1. La2ScPt4Ga3 (P-4m2): r²SCAN density of states within about 0.4 eV of the Fermi level 0.644 states/eV per atom